Simulation summary

## SrPbCu4O4 (I-4m2)
HSE results
remark: doubtful: the cell and its end members may not have kept one structure
E_mix (ref. SrCu2O2 and PbCu2O2, both I41/amd): -9.177 meV atom⁻¹